DFT results

1. low-density a-InGaZnO4 model with ρ = 4.75 g·cm⁻³, O atom (bonded to 1 In, 1 Ga and 1 Zn; 2.68 Å from the defect) at an O vacancy (charge +2; the missing O was bonded to 1 In and 2 Ga; nearest metals In at 2.0 Å, Ga at 2.7 Å, Ga at 3.0 Å, Ga at 3.2 Å and Ga at 3.7 Å): r²SCAN (remark: not checked against measurements; a learned potential made the glass; includes a lasting rearrangement of the glass; without the cell's charged background, about 0.2 eV higher per unit of positive charge; with the core hole its sign may differ) initial-state O 1s core-level binding energy shift relative to the O average in the defect-free film -0.30 eV, initial-state O 1s core-level shift (CLS) from the same atom's binding energy in the pristine structure -0.06 eV